{"formula": "cubic diamond (C)", "case": "O interstitial defect (O_i), neutral, 1e20 defects/cm³", "xc": "PBEsol (partly with r2SCAN force constants) + T-matrix and Boltzmann transport", "remark": "the same calculation in r2SCAN missed its lab check; from a small supercell, whose images affect the defect strongly", "lattice thermal conductivity κL at 200 K [W m⁻¹ K⁻¹]": 1930, "lattice thermal conductivity κL at 400 K [W m⁻¹ K⁻¹]": 745, "lattice thermal conductivity κL at 600 K [W m⁻¹ K⁻¹]": 554}
{"formula": "the reaction CH3CH2CH2* → CH3CHCH2* + H* on Si-terminated PtSi(011) (axes b < a < c)", "xc": "harmonic transition-state theory on optB88-vdW//rev-vdW-DF2", "remark": "the same calculation in rev-vdW-DF2 missed its lab check on barriers", "base-10 logarithm of the forward reaction rate constant in s⁻¹ at 200 °C": 0.5, "base-10 logarithm of the forward reaction rate constant in s⁻¹ at 300 °C": 2.6, "base-10 logarithm of the forward reaction rate constant in s⁻¹ at 400 °C": 4.2, "log₁₀(k_−1/s⁻¹), reverse step, per site with θ = 1 for each reacting adsorbate, T = 300 °C": 1.7}
{"formula": "W(110) with adsorbed HCN", "xc": "rev-vdW-DF2", "remark": "this method missed its lab check on binding energies", "free energy of adsorption with harmonic vibrational contributions at 200 °C and 10 Pa [eV]": -2.36, "free energy of adsorption with harmonic vibrational contributions at 300 °C and 10 Pa [eV]": -2.10, "free energy of adsorption with harmonic vibrational contributions at 400 °C and 10 Pa [eV]": -1.84}
{"formula": "C54 TiSi2(001) / 7.7 C atoms per nm² / bcc Mo(110) junction", "case": "listed from the bottom up, matched at 4:11 surface cells, strained by up to 2%, each crystal's close-packed rows turned from the last one's by 13°, with a the shortest axis and c the longest", "xc": "r2SCAN meta-GGA", "remark": "this method missed its lab check; an idealized interface; the parted faces rebuild; a lower structure may exist", "work of separation at the weakest cut [J/m²]": 2.97}